Computed values

transition-state theory on optB88-vdW//r2SCAN+rVV10 (no better than guessing on published processes) gives the initial uptake of isopropoxodimethylaluminium with no inhibitor on clean (0001) surface of ruthenium in comparison with amorphous Al2O3 bearing 7.2 OH per square nanometer (precursor at 10 Pa) (remark: r2SCAN+rVV10 missed its lab check on sticking probabilities; first steps on ideal surfaces, not a film's selectivity; one patch of a glass that a learned potential made; the slab has a lower form; this approach missed its lab check on selectivity; uptake on Al2O3 may be too high; uptake on Ru(0001) may be too high) a base-10 logarithm of the uptake rate on Ru(0001) relative to Al2O3 at 150 °C of 0.0, a base-10 logarithm of the uptake rate on Ru(0001) relative to Al2O3 at 250 °C of 0.0 and a base-10 logarithm of the uptake rate on Ru(0001) relative to Al2O3 at 350 °C of 0.0.